Calculated properties

crystal  symmetry  theory  volume per atom [Å^3/atom]
tetragonal InAgPt2  No. 123  optB86b-vdW  17
orthorhombic PtRu4Ti3  No. 47  MACE-MPA-0 (machine-learned potential)  15